DFT results

RhCuAuIn [Pmmm] by r2SCAN meta-GGA -> EFG tensor eigenvalue V_zz for In 9.16 ×10²¹ V/m², EFG asymmetry parameter η at the In site 0.17, In quadrupolar coupling constant C_Q (absolute value) 171 MHz, max. NQR freq. (In) 28.4 MHz
Sr5Si3F [I4/mcm] by r2SCAN meta-GGA -> EFG tensor eigenvalue V_zz for F 0.69 ×10²¹ V/m², EFG asymmetry parameter η at the F site 0.00
TiSrAsF [P4/nmm, tetragonal] by r2SCAN meta-GGA -> EFG tensor eigenvalue V_zz for F 0.81 ×10²¹ V/m², EFG asymmetry parameter η at the F site 0.00
SnAu₃Sr₄ [Pmm2, orthorhombic] by r2SCAN meta-GGA -> EFG tensor eigenvalue V_zz for Sn 6.77 ×10²¹ V/m², EFG asymmetry parameter η at the Sn site 0.46
GaCr₃ [Pm3̄n, cubic] by r2SCAN meta-GGA -> EFG tensor eigenvalue V_zz for Cr -0.74 ×10²¹ V/m², EFG asymmetry parameter η at the Cr site 0.38, Cr quadrupolar coupling constant C_Q (absolute value) 2.68 MHz, max. NQR freq. (Cr) 1.37 MHz, EFG tensor eigenvalue V_zz for Ga 2.64 ×10²¹ V/m², EFG asymmetry parameter η at the Ga site 0.00
Tl₄Cs₉O₃ [I23, cubic] by r2SCAN meta-GGA -> EFG tensor eigenvalue V_zz for O -1.29 ×10²¹ V/m², EFG asymmetry parameter η at the O site 0.00, O quadrupolar coupling constant C_Q (absolute value) 0.800 MHz, max. NQR freq. (O) 0.240 MHz
SnTi₃O₈ [P2, monoclinic] by r2SCAN meta-GGA -> EFG tensor eigenvalue V_zz for Sn 3.91 ×10²¹ V/m², EFG asymmetry parameter η at the Sn site 0.71
CuSi₆₄ [R3̄m, rhombohedral] by r2SCAN meta-GGA -> EFG tensor eigenvalue V_zz for Cu 7.18 ×10²¹ V/m², EFG asymmetry parameter η at the Cu site 0.00, Cu quadrupolar coupling constant C_Q (absolute value) 38.2 MHz, max. NQR freq. (Cu) 19.1 MHz
C₁₂H₁₂Br₂CdN₂ [C2/c, monoclinic] by r2SCAN+rVV10 -> EFG tensor eigenvalue V_zz for N -7.57 ×10²¹ V/m², EFG asymmetry parameter η at the N site 0.16, N quadrupolar coupling constant C_Q (absolute value) 3.74 MHz, max. NQR freq. (N) 2.96 MHz, EFG tensor eigenvalue V_zz for Cd 9.53 ×10²¹ V/m², EFG asymmetry parameter η at the Cd site 0.43
CuSnO₅As [C2/c, monoclinic] by r2SCAN meta-GGA -> EFG tensor eigenvalue V_zz for Cu -5.32 ×10²¹ V/m², EFG asymmetry parameter η at the Cu site 0.68, Cu quadrupolar coupling constant C_Q (absolute value) 28.3 MHz, max. NQR freq. (Cu) 15.2 MHz, EFG tensor eigenvalue V_zz for Sn -14.3 ×10²¹ V/m², EFG asymmetry parameter η at the Sn site 0.42
SrCaSn [Pnma] by r2SCAN meta-GGA -> EFG tensor eigenvalue V_zz for Sr 2.71 ×10²¹ V/m², EFG asymmetry parameter η at the Sr site 0.45, Sr quadrupolar coupling constant C_Q (absolute value) 20.0 MHz, max. NQR freq. (Sr) 3.27 MHz, EFG tensor eigenvalue V_zz for Ca 0.79 ×10²¹ V/m², EFG asymmetry parameter η at the Ca site 0.19
DyCo(CN)₆·4H₂O [Cmcm, orthorhombic] by r2SCAN+rVV10 -> EFG tensor eigenvalue V_zz for Co 0.33 ×10²¹ V/m², EFG asymmetry parameter η at the Co site 0.31, Co quadrupolar coupling constant C_Q (absolute value) 3.31 MHz, max. NQR freq. (Co) 0.703 MHz
Li3Fe2(PO4)3 [R-3] by r2SCAN+U -> EFG tensor eigenvalue V_zz for Li -0.173 ×10²¹ V/m², EFG asymmetry parameter η at the Li site 0.84, Li quadrupolar coupling constant C_Q (absolute value) 0.167 MHz, max. NQR freq. (Li) 0.093 MHz, EFG tensor eigenvalue V_zz for P 1.89 ×10²¹ V/m², EFG asymmetry parameter η at the P site 0.91
ZnSr₂As₂ [Ibam, orthorhombic] by r2SCAN+rVV10 -> EFG tensor eigenvalue V_zz for Sr -2.33 ×10²¹ V/m², EFG asymmetry parameter η at the Sr site 0.61, Sr quadrupolar coupling constant C_Q (absolute value) 17.2 MHz, max. NQR freq. (Sr) 2.78 MHz, EFG tensor eigenvalue V_zz for Zn 0.53 ×10²¹ V/m², EFG asymmetry parameter η at the Zn site 0.11
Ag₈Pd₄Ba [I4/mmm, tetragonal] by r2SCAN meta-GGA -> EFG tensor eigenvalue V_zz for Ba 1.43 ×10²¹ V/m², EFG asymmetry parameter η at the Ba site 0.00, Ba quadrupolar coupling constant C_Q (absolute value) 8.14 MHz, max. NQR freq. (Ba) 4.07 MHz, EFG tensor eigenvalue V_zz for Pd -6.18 ×10²¹ V/m², EFG asymmetry parameter η at the Pd site 0.99
Rb₄O₂Br₃ [C2/c, monoclinic] by r2SCAN+rVV10 -> EFG tensor eigenvalue V_zz for O -24.4 ×10²¹ V/m², EFG asymmetry parameter η at the O site 0.87, O quadrupolar coupling constant C_Q (absolute value) 15.1 MHz, max. NQR freq. (O) 4.08 MHz